Within r2SCAN+rVV10, rhombohedral MnSeS in R3m is found to have a field gradient Vzz (S) of -2.11 ×10²¹ V/m², a field gradient's asymmetry (S) of 0.07, a quadrupole coupling size (S) of 3.54 MHz and a highest NQR line (S) of 1.77 MHz. Within r2SCAN shifted to the HSE06 gap, hexagonal Ca<sub>4</sub>CuP<sub>3</sub> in P6<sub>3</sub>/mmc is found to have a theoretical onset above band gap of 0.57 eV, an onset of direct absorption at 10 per μm of 2.30 eV, a direct absorption at 589 nm of 4.9 per μm and an efficiency of an ideal solar cell 0.5 μm thick by direct absorption of 16.2 %. Within r²SCAN, tetragonal Gd<sub>2</sub>RhGa<sub>4</sub>Ge<sub>2</sub> in I4/mmm is found to have a states at the Fermi level per eV per atom of its element (Ge 4p) of 0.28. Within r²SCAN, monoclinic MgTi<sub>4</sub>S<sub>8</sub> in C2/m is found to have a shear modulus of 37.1 GPa, a Young's modulus of 91.1 GPa, a Poisson ratio of 0.23, a density of 3.13 g/cm³, a hydrostatic bulk modulus of 52.2 GPa and a universal anisotropy index of 1.2. Within r²SCAN, Ti6VTe2 in P-62m is found to have an absorption of a small sphere in water (400 to 700 nm) of 13 μm²/μm³ and an absorption of a small sphere in water (700 to 1350 nm) of 4.4 μm²/μm³. trigonal Mg<sub>2</sub>VI<sub>6</sub> in P-31m was studied in r2SCAN+U+rVV10 shifted to the HSE06 gap, where its refractive index at long wavelengths equals 2.05, its electronic permittivity equals 4.20, its refractive index at 589 nm equals 2.11, its birefringence at long wavelengths equals 0.045, its birefringence at 589 nm equals 0.053 and its Abbe number equals 26. orthorhombic CoPt<sub>6</sub>Ge in Fmmm was studied in r²SCAN, where its field gradient Vzz (Co) equals -3.40 ×10²¹ V/m², its field gradient's asymmetry (Co) equals 0.94, its quadrupole coupling size (Co) equals 34.6 MHz, its highest NQR line (Co) equals 6.70 MHz, its field gradient Vzz (Ge) equals 3.48 ×10²¹ V/m² and its field gradient's asymmetry (Ge) equals 0.91. trigonal SrCu<sub>2</sub>AgSb<sub>2</sub> in P-3m1 was studied in r²SCAN, where its absorption of a small sphere in water (400 to 700 nm) equals 11 μm²/μm³ and its absorption of a small sphere in water (700 to 1350 nm) equals 10 μm²/μm³. Within r2SCAN+rVV10, Ca5GeSe6 in C2/m is found to have a gap slope with pressure of -65.7 meV/GPa, a theoretical gap slope with log volume of 3.63 eV, a theoretical least direct gap slope with log volume of 3.33 eV and a hydrostatic bulk modulus of 55.2 GPa. Within r²SCAN, tetragonal BaMgInGa<sub>2</sub> in I-4m2 is found to have a states at the Fermi level of 0.33 per eV per atom. Within r²SCAN, orthorhombic Ca<sub>7</sub>SnGe<sub>2</sub>N<sub>2</sub> in Cmmm is found to have an absorption of a small sphere in water (400 to 700 nm) of 13 μm²/μm³ and an absorption of a small sphere in water (700 to 1350 nm) of 3.9 μm²/μm³. triclinic InTiF<sub>6</sub> in P-1 was studied in HSE06, where its theoretical least direct gap equals 3.09 eV.